{"compound": "CsSbO(OH)4", "space_group": "P-1", "method": "DFT-HSE06", "calculated energy gap [eV]": 5.4}